[r2SCAN meta-GGA] host Si-O bond close to the interface of an amorphous HfO2 film on amorphous SiO2, 1.3 Å into the amorphous SiO2 from interface 1, total charge 0, reaction: among the atoms of Si-O + NH3, a step that breaks Hf-O, Hf-O, Si-O, Si-N and N-H and forms Si-N and O-H (remark: one path at one site in one model; a more direct path may be much lower; may include a change elsewhere in the stack; not checked against measurements): energy of the transition state with respect to the neutral site plus free NH3 = 1.67 eV
[HSE06 hybrid DFT] O vacancy near the SiO2/Si0.75Ge0.25(001) interface, Si0.75Ge0.25 coherently strained to Si, 5.7 Å into the amorphous SiO2 from interface 1, total charge 0, reaction: Si-Si + NH3 → Si-NH2 + H-Si (remark: one path at one site in one model; an end point may not be fully relaxed; may include a change elsewhere in the stack; not checked against measurements): energy of the transition state with respect to the neutral site plus free NH3 = 0.92 eV, relative energy of the final state (zero: separated neutral site and NH3 gas molecule) = -1.29 eV